First-principles data

Calculations on NaLa3Te4 in I4/mmm with r²SCAN+rVV10, with independent particles yield a film's extinction coefficient k at 365 nm of 0.86 and a film's refractive index n at 365 nm of 3.10.
Calculations on tetragonal BeAg2GeTe4 in I-4 with r²SCAN+rVV10 yield a lattice thermal conductivity along a at 300 K by the Boltzmann equation in r2SCAN of 1.71 W/(m K), a lattice thermal conductivity along b at 300 K by the Boltzmann equation in r2SCAN of 1.71 W/(m K), a lattice thermal conductivity along c at 300 K by the Boltzmann equation in r2SCAN of 1.41 W/(m K), a free path beyond which half of the heat is carried at 300 K by the Boltzmann equation in r2SCAN of 44.3 nm, a mean lattice thermal conductivity with one isotope of each element at 300 K by the Boltzmann equation in r2SCAN of 1.62 W/(m K) and a share of the heat-carrying phonons' scattering that is by four-phonon collisions in r2SCAN with dispersion forces at 300 K of 23.3 %.
Calculations on kyanite (Al$_2$SiO$_5$) with r2SCAN meta-GGA yield a bulk modulus of 192 GPa. As measured, Al2SiO5 (P-1) has a bulk modulus of 184 GPa (kyanite, 300 K).
With r2SCAN meta-GGA, we obtain for tetragonal In$_3$AuZr$_4$ in P4/mmm a lowest plasma frequency of any direction of 2.53 eV, a highest plasma frequency of any direction of 4.45 eV, a plasma frequency along a of 4.45 eV, a plasma frequency along b of 4.45 eV, a plasma frequency along c of 2.53 eV and a root-mean-square Fermi velocity of 4.71 10⁵ m/s.